HSE06 predicts that CoRh<sub>4</sub> in I4/m has a formation energy per atom of -0.10 eV per atom.